With optB88-vdW, we obtain for neutral titanium on the molybdenum site (Ti_Mo) (8-fold site) in MoTi (Pmmn) (32-atom supercell) a density of states within about 0.4 eV of the Fermi level of 1.104 states/eV per atom.